Crystal & System & Functional & Remark & Infrared intensity (per cell, field normal to the surface) [km/mol] \\
\hline
α-quartz SiO$_2$(10-10) covered with vicinal silanols at a density of 7.6 nm⁻² & band of the rock of CH3 bonded to Si (mixed with the antisymmetric Si-C stretch of CH3 bonded to Si; motion of the slab's own bonds; the 3rd highest in wavenumber of 3 such; 2 modes per cell) at the reacting site after the step O-H* + SiMe3(NMe2) → O-SiMe3* + HNMe2, lateral cell size 1.3 nm² & DFT-PBEsol & not checked against measurements; the product may have lower forms; less sure, as it couples to atoms that were held & 0.1 \\